## NbO4V (I4_1md)
PBE+U results
theoretical band gap: 1.5 eV

## C2SiTi(11-20) slab (P3m1), 9.7 Å film
GGA-PBEsol results
theoretical band gap: 1.0 eV

## Ta (Pm-3n), (001) surface, 5.9 Å film
GGA-PBEsol results
theoretical band gap: 0.0 eV
experiment: bulk Ta (Im-3m): band gap 0 eV (a metal, no gap)

## niningerite (MgS)
HSE06@PBE results
theoretical band gap: 3.9 eV

## 2H-SeZn
GGA-PBEsol results
theoretical band gap: 1.1 eV
experiment: band gap 2.8 eV (wurtzite)

## InGa2Al3As2P4 (P1)
HSE06@PBE results
theoretical band gap: 2.1 eV

## TlGaTeS (R3m), sheet, 4 layers
PBE+D3(BJ) results
theoretical band gap: 0.0 eV

## BiSbSnTe4 (R3m), two-dimensional (2D) nanosheet, 2 layers
optB88-vdW results
theoretical band gap: 0.5 eV